Q: What does r²SCAN give for Mg5NiPd2In2 (P4/mbm)?
A: The calculated band gap is 0.00 eV.

Q: What does r²SCAN give for Y$_4$As$_2$PS (No. 10)?
A: The calculated band gap is 0.00 eV.

Q: What does r²SCAN give for LiIn$_2$AsO$_6$ (No. 146)?
A: The calculated band gap is 2.69 eV.

Task: estimate the r²SCAN result for Rh3Ge (I4/mcm).
Answer: calculated band gap 0.00 eV

Task: estimate the HSE result for Rb3HgNp3S8 (C2/m).
Answer: calculated band gap 0.00 eV

Q: What does HSE give for CrNpMoO6 (P-31c)?
A: The calculated band gap is 1.54 eV.

Task: estimate the HSE result for RbH2AsO3Se (Cm).
Answer: calculated band gap 4.14 eV

Q: What does HSE give for Os$_2$NBr$_8$ (No. 2)?
A: The calculated band gap is 0.74 eV.